Sc2WC2 [C2/m, monoclinic] by r2SCAN → atomic volume 13.8 A^3/atom